crystal & case & functional & remark & result \\
\hline
W (110), bare & reaction MoCl5 → MoCl4* + Cl* at a full inhibitor layer of 1,2,4-triazole (bound by triazole → C2H3N3*; 2.7 per nm²), supercell area 1.48 nm², p$_{gas}$ = 10 Pa & transition-state theory on r2SCAN+rVV10 & not checked against measurements; an unconfirmed saddle; the inhibitors move aside, over an unknown barrier; with estimated vibrations & log10(k_−1/s⁻¹) for the reverse step at 400 °C 10.5; log10 of the reactive sticking coefficient at 400 °C 0.0 \\
amorphous HfO2 with 6.7 OH per nm² & reaction O-H* + Ru(EtCp)2 → O-Ru(EtCp)* + EtCpH (Ru(EtCp)2 = bis(ethylcyclopentadienyl)ruthenium) at a full inhibitor layer of acetylacetone (enol) (bound by Hacac + OH* → C5H7O2* + H2O; 3.3 per nm²), less one molecule per cell,, 1.19 nm² cell, gas at 10 Pa & transition-state theory on optB88-vdW//r2SCAN+rVV10 & not checked against measurements; a higher saddle may lie on the way; from a constrained structure, not a true saddle; one patch of a glass that a learned potential made; with estimated vibrations & log10(k_−1/s⁻¹) for the reverse step at 250 °C 6.8; log10 of the reactive sticking coefficient at 250 °C -26.2 \\
TiN(100) (clean surface) & reaction MoOF4 → MoOF3* + F* at a full inhibitor layer of butanethiol (bound by BuSH → C4H9S* + ½ H2; 5.6 per nm²), supercell area 1.78 nm², p$_{gas}$ = 10 Pa & transition-state theory on rev-vdW-DF2//r2SCAN+rVV10 & not checked against measurements; from a constrained structure, not a true saddle; other bonds change too; the inhibitors move aside, over an unknown barrier; the reference layer relaxed to a lower form; the top may be a constrained point on the way into the layer; with estimated vibrations & log10(k_−1/s⁻¹) for the reverse step at 400 °C -0.4; log10 of the reactive sticking coefficient at 400 °C -12.2 \\